Crystal & Symmetry & Case & Method & Remark & Result \\
\hline
trigonal TiSi3TaC5 & P3m1 & W-for-Ta substitution (WTa), substituted fraction x = 1/4 & BEEF-vdW & doubtful: it includes the strain energy of another functional's geometry & energy of substitution 0.76 eV \\
ScPt2In & - & (110)-oriented film, approx. thickness 7 Å, Sn instead of the outermost In & HSE06 & doubtful & average DOS within approximately ±0.2 eV of the Fermi level 0.303 states/eV per atom \\